Computed values

Formula, Space group, System, Functional, Remark, Result
PdAl2 (110), Fm-3m, 18.7 Å film, r2SCAN meta-GGA, -, mean nearest-neighbour distance 2.527 Å; slab thickness between the outermost nuclei 16.59 Å; min. internuclear distance 2.476 Å
VAu3 (0001), P6_3/mmc, 6.9 Å film, r2SCAN meta-GGA, not the ground state, mean nearest-neighbour distance 2.838 Å; slab thickness between the outermost nuclei 4.865 Å; min. internuclear distance 2.796 Å
Ba3Ag2Zn4 (110), C2/m, 8.6 Å film, r2SCAN meta-GGA, -, mean nearest-neighbour distance 2.836 Å; slab thickness between the outermost nuclei 7.255 Å; min. internuclear distance 2.543 Å
Ti4RhPd, P4/mmm, "(110) surface, 8.6 Å film", r2SCAN meta-GGA, -, mean nearest-neighbour distance 2.616 Å; slab thickness between the outermost nuclei 6.438 Å; min. internuclear distance 2.564 Å
CaIrP (001), P2_13, 6.1 Å film, r2SCAN meta-GGA, -, mean nearest-neighbour distance 2.421 Å; slab thickness between the outermost nuclei 5.184 Å; min. internuclear distance 2.187 Å
UPTe, I4/mmm, "(100) surface, 4.0 Å film", DFT (PBEsol), -, mean nearest-neighbour distance 2.687 Å; slab thickness between the outermost nuclei 3.904 Å; min. internuclear distance 2.417 Å
AuAg5 (10-10), P-62m, 17.1 Å film, r2SCAN meta-GGA, -, mean nearest-neighbour distance 2.844 Å; slab thickness between the outermost nuclei 15.73 Å; min. internuclear distance 2.793 Å
Ca2NiCuSn4 (010), Amm2, 6.5 Å film, r2SCAN meta-GGA, -, mean nearest-neighbour distance 2.685 Å; slab thickness between the outermost nuclei 5.329 Å; min. internuclear distance 2.441 Å
VPdAu (100), I4mm, 11.0 Å film, r2SCAN meta-GGA, -, mean nearest-neighbour distance 2.550 Å; slab thickness between the outermost nuclei 9.776 Å; min. internuclear distance 2.256 Å
BaNi3P2 (100), C2/m, 13.2 Å film, r2SCAN meta-GGA, -, mean nearest-neighbour distance 2.358 Å; slab thickness between the outermost nuclei 11.38 Å; min. internuclear distance 2.147 Å
Ni3Ge4 (001), C2/m, 14.0 Å film, r2SCAN meta-GGA, -, mean nearest-neighbour distance 2.370 Å; slab thickness between the outermost nuclei 12.23 Å; min. internuclear distance 2.303 Å
HfRhCoGa, F-43m, "(110) surface, 6.5 Å film", DFT (PBEsol), -, mean nearest-neighbour distance 2.548 Å; slab thickness between the outermost nuclei 4.514 Å; min. internuclear distance 2.459 Å
Mg3SSe2, Cc, "(010) surface, 6.2 Å film", HSE06 hybrid DFT, -, mean nearest-neighbour distance 2.426 Å; slab thickness between the outermost nuclei 4.509 Å; min. internuclear distance 2.363 Å
NiTe, R3m, "(11-20) surface, 20.7 Å film", r2SCAN meta-GGA, -, mean nearest-neighbour distance 2.514 Å; slab thickness between the outermost nuclei 19.47 Å; min. internuclear distance 2.459 Å
Y4Au5In (110), P4/mmm, 7.5 Å film, r2SCAN meta-GGA, -, mean nearest-neighbour distance 2.978 Å; slab thickness between the outermost nuclei 5.366 Å; min. internuclear distance 2.925 Å
IrRhGe4 (010), I4_1/amd, 8.3 Å film, r2SCAN meta-GGA, -, mean nearest-neighbour distance 2.501 Å; slab thickness between the outermost nuclei 6.304 Å; min. internuclear distance 2.479 Å
TiCoPtGa, -, "(100) film, about 10 Å thick, with In for the outermost Ga", DFT (PBEsol), -, mean nearest-neighbour distance 2.543 Å; vertical distance between the top and bottom atoms 8.781 Å; nearest-neighbor distance between a substituted site and the rest of the film 2.700 Å
Rh3Si (101), I4/mcm, 10.8 Å film, r2SCAN meta-GGA, -, mean nearest-neighbour distance 2.408 Å; slab thickness between the outermost nuclei 9.076 Å; min. internuclear distance 2.363 Å
Ti2CoCu (110), Fm-3m, 6.3 Å film, r2SCAN meta-GGA, -, mean nearest-neighbour distance 2.501 Å; slab thickness between the outermost nuclei 4.304 Å; min. internuclear distance 2.352 Å
Rh4NiZn (100), C2/m, 13.0 Å film, r2SCAN meta-GGA, -, mean nearest-neighbour distance 2.597 Å; slab thickness between the outermost nuclei 11.21 Å; min. internuclear distance 2.539 Å
Li2CdGe, Fm-3m, "(110) surface, 9.0 Å film", r2SCAN meta-GGA, -, mean nearest-neighbour distance 2.778 Å; slab thickness between the outermost nuclei 7.691 Å; min. internuclear distance 2.736 Å
La2NiAu2 (010), C2/m, 8.0 Å film, r2SCAN meta-GGA, -, mean nearest-neighbour distance 2.644 Å; slab thickness between the outermost nuclei 6.452 Å; min. internuclear distance 2.556 Å
Sr4PbSe5 (100), I4/m, 14.7 Å film, HSE06 hybrid DFT, -, mean nearest-neighbour distance 3.035 Å; slab thickness between the outermost nuclei 13.94 Å; min. internuclear distance 2.896 Å
Cu2TeSe3 (010), Cc, 17.1 Å film, r2SCAN meta-GGA, -, mean nearest-neighbour distance 2.423 Å; slab thickness between the outermost nuclei 15.99 Å; min. internuclear distance 2.343 Å
LaAu2 (110), Imma, 5.9 Å film, r2SCAN meta-GGA, -, mean nearest-neighbour distance 2.866 Å; slab thickness between the outermost nuclei 5.174 Å; min. internuclear distance 2.784 Å
Ru3Ir2NiAl2, P4/mmm, "(110) surface, 5.8 Å film", r2SCAN meta-GGA, -, mean nearest-neighbour distance 2.518 Å; slab thickness between the outermost nuclei 4.186 Å; min. internuclear distance 2.407 Å
Mg3Y3IrPt2 (10-10), P-62m, 12.6 Å film, r2SCAN meta-GGA, -, mean nearest-neighbour distance 2.777 Å; slab thickness between the outermost nuclei 11.16 Å; min. internuclear distance 2.653 Å
Pb4SnSe4Te (11-20), R-3m, 6.5 Å film, r2SCAN meta-GGA, -, mean nearest-neighbour distance 2.834 Å; slab thickness between the outermost nuclei 4.468 Å; min. internuclear distance 2.658 Å
K2IrCl2Br4 (110), C2/m, 11.5 Å film, r2SCAN meta-GGA, -, mean nearest-neighbour distance 2.601 Å; slab thickness between the outermost nuclei 8.979 Å; min. internuclear distance 2.318 Å
KTO (11-20), R-3, 5.4 Å film, HSE06 hybrid DFT, -, mean nearest-neighbour distance 2.006 Å; slab thickness between the outermost nuclei 4.781 Å; min. internuclear distance 1.770 Å
ScPt2In (110), P4/mmm, 21.9 Å film, r2SCAN meta-GGA, -, mean nearest-neighbour distance 2.793 Å; slab thickness between the outermost nuclei 20.11 Å; min. internuclear distance 2.688 Å
SrSeO4, P21/c, "(001) surface, 3.5 Å film", HSE06 hybrid DFT, -, mean nearest-neighbour distance 1.781 Å; slab thickness between the outermost nuclei 3.141 Å; min. internuclear distance 1.631 Å